First-principles data

When I4InK2Na in #10 is calculated with mBEEF, the E_f is -1.4 eV per atom.
When AsFeS4 in #12 is calculated with rVV10 (remark: not the ground state), the bulk modulus B is 45 GPa.
We ran HSE on Ag3BrF4Na2 in #8 and found that its harmonic average of the effective mass of holes over crystal directions is 1.645 m0.
We ran GGA-PBEsol on PbS4Sn2Zn in #8 ((100)-plane biaxial strain: +3%, cell clamped out of plane) (remark: doubtful) and found that its ⟨ε_∞⟩ is 11.12 and its n_∞ (orientational average) is 3.335.